PBEsol ΔSCF on r2SCAN+rVV10 geometries gives a C atom (bonded to 3 H and C; one of 3 alike) of intact adsorbed AlEt3 on surface-hydroxylated (0001) α-Al<sub>2</sub>O<sub>3</sub> (areal density of bridging OH = 15.3 nm⁻²) (coverage 0.73 per nm²) (remark: not checked against measurements) a C 1s binding energy shift relative to C bonded to 3 H and C in gas-phase AlEt3 of -1.74 eV.
PBEsol ΔSCF on r2SCAN+rVV10 geometries predicts that a C atom (bonded to H and 2 C; one of 3 alike) of intact adsorbed MgCp2 on α-cristobalite SiO<sub>2</sub>(101) surface with 4.9 single silanol groups per nm² (coverage 0.61 per nm²) (remark: not checked against measurements; partly dissociated, with a bond stretched by over 18%) has a carbon 1s core-electron binding energy shift (ΔCEBE) relative to the C site bonded to H, 2 C and Mg in a free magnesocene molecule of -0.81 eV.
r2SCAN ΔSCF on r2SCAN+rVV10 geometries predicts that a C atom (bonded to 3 H and C; C-C 1.53 Å; 0.3 Å below the adsorbate-free surface's top heavy atom) of intact adsorbed GaEt3 on clean amorphous InGaZnO<sub>4</sub> (coverage 0.86 per nm²) (remark: not checked against measurements; one small patch, and a learned potential made the glass; partly dissociated, with a bond stretched by over 18%; at best metastable, as a reacted form is lower) has a C 1s XPS chemical shift vs. C bonded to 3 H and one C in gaseous TEGa of -0.03 eV, an initial-state part of the C 1s shift (relative to C bonded to 3 H and C in gaseous GaEt3) of 1.32 eV and a final-state (screening) part of the C 1s shift (relative to C bonded to 3 H and C in gaseous GaEt3) of -1.35 eV.
r2SCAN ΔSCF on r2SCAN+rVV10 geometries gives a C atom (in C2H5Zn; bonded to 3 H and C) of the adsorbed product of the step ZnEt2 → ZnEt* + Et* on bare (111)-oriented rhodium surface (coverage 1.01 per nm²) (remark: not checked against measurements; the product may have lower forms) a C 1s binding energy shift relative to C bonded to 3 H and C in gas-phase diethylzinc, after adding the work function of the adsorbate-free surface of -1.25 eV, an initial-state part of the C 1s shift (relative to C bonded to 3 H and C in gaseous ZnEt2, after adding the adsorbate-free surface's work function) of 0.59 eV and a final-state (screening) part of the C 1s shift (relative to C bonded to 3 H and C in gaseous ZnEt2, after adding the adsorbate-free surface's work function) of -1.84 eV.
PBEsol ΔSCF on r2SCAN+rVV10 geometries predicts that a C atom (bonded to 2 H, N and C) of intact adsorbed HNEtMe on clean (110) surface of NiAl (coverage 1.08 per nm²) (remark: not checked against measurements; the hole is probably overscreened in this small cell) has a core-level C 1s binding-energy shift (relative to C bonded to 2 H, N and C in gaseous HNEtMe, after adding the adsorbate-free surface's work function) of -0.51 eV.
PBEsol ΔSCF on r2SCAN+rVV10 geometries predicts that a C atom (in C2H4; bonded to 2 H and C, and to 2 Ru of the surface; one of 2 alike) of the adsorbed product of the step Et* → CH2=CH2* + H* (earlier: Et is adsorbed alone) on bare (0001)-oriented ruthenium surface (coverage 0.99 per nm²) (remark: not checked against measurements; the product may have lower forms) has a C 1s core-level shift relative to C bonded to 3 H and one C in gas-phase C<sub>2</sub>H<sub>6</sub> after adding the work function of the adsorbate-free surface of -1.17 eV.
PBEsol ΔSCF on r2SCAN+rVV10 geometries predicts that a C atom (in C5HF6O2; bonded to H and 2 C) of reacted hexafluoroacetylacetone (enol) (split into C5HF6O2 (on Hf) and H (on O)) on bare (-111) surface of monoclinic HfO<sub>2</sub> (coverage 0.76 per nm²) (remark: not checked against measurements; other products may be lower) has a C 1s XPS chemical shift with respect to gaseous hfacH (C bonded to H and 2 C) of -1.47 eV.
PBEsol ΔSCF on r2SCAN+rVV10 geometries gives a C atom (in C4H10AlO; bonded to H, O and 2 C) of the adsorbed product of the step Si-H* + AlMe2(OiPr) → Si-AlMe(OiPr)* + CH4 on H-covered Si(100)-p(2×1) with all dimers doubly occupied (one H per dimer Si) (coverage 0.85 per nm²) (remark: not checked against measurements; the product may have lower forms) a C 1s binding energy shift relative to C bonded to H, O and 2 C in gas-phase AlMe2(OiPr) of -1.07 eV.